r2SCAN predicts that As substituting for Te in Zn4S3Te in Amm2 (1 in 4) has a lattice constant a of 3.846 Å, a lattice constant b of 7.877 Å, a lattice constant c of 11.24 Å, a mean distance from the doped site to its 4 nearest neighbours of 2.375 Å and a change in volume per atom of -1.935 %.